DFT results

C₂H₂ on CH/Ir(111) at a precoverage of 7.8 CH/nm², lateral cell area: 1.03 nm² by rev-vdW-DF2 → nearest-neighbour C_ads–Ir_surf distance 2.04 Å, carbon–hydrogen bond length in the adsorbate 1.09 Å, length of the C–C bond in the adsorbed state 1.39 Å